Task: estimate the r2SCAN result for tetragonal CmCr2Si2C (P4/mmm, #123).
Answer: energy of formation -0.41 eV per atom